Simulation summary

HSE06 predicts that a (001)-oriented surface of tetragonal VNbO4 (I41/a) (thickness t = 7.6 Å) has a calculated bandgap of 2.1 eV.

HSE06 gives monoclinic Zr7ScPb8 (Cm) a calculated bandgap of 0.0 eV.

r2SCAN+rVV10 gives the (110) surface of CsInBr3 (Fm-3m) (8.0 Å film) a calculated bandgap of 2.2 eV.

BEEF-vdW predicts that a (110)-oriented surface of tetragonal LaCu2SnSb (P4/nmm) (thickness t = 4.4 Å) has a calculated bandgap of 0.0 eV.